We ran hybrid DFT (HSE06) on La2CdPtO6 [R-3, No. 148] and found that its calculated minimum direct energy gap is 3.470 eV.
When C23H12F3NO6Se4 [P-1, No. 2] (cell parameters taken from C23H12F3NO6S4) is calculated with DFT (LDA), the calculated minimum direct energy gap is 0.955 eV.